Simulation summary

Calculations on Ca3AsN (Pm-3m) with r2SCAN yield a crystal density of 3.27 g/cm³, a decomposition energy ΔE_d (compound minus competing phases) of 6 meV/atom and a cohesive energy of 4.08 eV atom⁻¹.
With r2SCAN+rVV10, we obtain for Hf2Zr3N4 (P-3m1, trigonal) a crystal density of 9.64 g/cm³, a decomposition energy ΔE_d (compound minus competing phases) of 39 meV/atom, a cohesive energy of 7.42 eV atom⁻¹ and a density of states at the Fermi level of 0.45 per eV per atom.
Calculations on Mg7PtMo16O32 (Fmm2, orthorhombic) with r2SCAN+U yield a crystal density of 5.86 g/cm³.
Calculations on ScNi5 (P6/mmm, hexagonal) with r2SCAN yield a crystal density of 7.51 g/cm³, a decomposition energy ΔE_d (compound minus competing phases) of 13 meV/atom, a cohesive energy of 4.79 eV atom⁻¹ and a density of states at the Fermi level of 0.71 per eV per atom.
Calculations on TiCu2 (Cmcm) with r2SCAN yield a crystal density of 7.38 g/cm³, a decomposition energy ΔE_d (compound minus competing phases) of -9 meV/atom, a cohesive energy of 4.29 eV atom⁻¹ and a density of states at the Fermi level of 0.30 per eV per atom.
With r2SCAN+rVV10, we obtain for Al2CS (I-42d, tetragonal) a crystal density of 2.69 g/cm³, a decomposition energy ΔE_d (compound minus competing phases) of -22 meV/atom and a cohesive energy of 5.30 eV atom⁻¹.
With r2SCAN+U, we obtain for Ti7V16WO32 (I-42m, tetragonal) a crystal density of 4.92 g/cm³ and a decomposition energy ΔE_d (compound minus competing phases) of 58 meV/atom.
With r2SCAN, we obtain for Y4AgS2 (Cmcm, orthorhombic) a crystal density of 5.12 g/cm³, a decomposition energy ΔE_d (compound minus competing phases) of 0 meV/atom, a cohesive energy of 5.02 eV atom⁻¹ and a density of states at the Fermi level of 0.47 per eV per atom.
Calculations on MgTiGa2 (P4/mmm, tetragonal) with r2SCAN yield a crystal density of 5.27 g/cm³, a decomposition energy ΔE_d (compound minus competing phases) of 90 meV/atom, a cohesive energy of 3.30 eV atom⁻¹ and a density of states at the Fermi level of 0.43 per eV per atom.
With r2SCAN, we obtain for Pd8CuAu2 (C2/m, monoclinic) a crystal density of 13.06 g/cm³, a decomposition energy ΔE_d (compound minus competing phases) of 11 meV/atom, a cohesive energy of 4.01 eV atom⁻¹ and a density of states at the Fermi level of 1.04 per eV per atom.
When RhAs2 (P21/c) is measured, the density is 8.127 g/cm³ (arsenopyrite, 298 K). With r2SCAN, we obtain for RhAs2 (P21/c) a crystal density of 8.00 g/cm³, a decomposition energy ΔE_d (compound minus competing phases) of -64 meV/atom and a cohesive energy of 4.28 eV atom⁻¹.
With r2SCAN, we obtain for PbGe2O6 (P42/mnm, tetragonal) a crystal density of 7.69 g/cm³, a decomposition energy ΔE_d (compound minus competing phases) of 89 meV/atom and a cohesive energy of 4.52 eV atom⁻¹.